crystal; symmetry; theory; G-modulus [GPa]; modulus of elasticity in tension [GPa]
LiFeP2O7 (lithium iron(III) pyrophosphate); P2_1/m, #11; r2SCAN+U; 83; 211